First-principles data

Within DFT (r2SCAN), the (100) surface plane of monoclinic BaBi2O4 (C2/m, no. 12) is found to have a surface energy per unit area of 0.1 J m-2. hexagonal Na3P (P63/mmc) was studied in phonons at Γ and the response to a field (r2SCAN), where its AMSET input static dielectric constant ε0 equals 12.3 and its effective polar phonon energy equals 29 meV.